{"compound": "RuOsSi₂", "space_group": "P4/mmm", "method": "GGA-PBE", "remark": "doubtful: it includes the strain energy of another functional's geometry", "energy of mixing from OsSi and RuSi in the Pm-3m structure [meV/atom]": 2.115}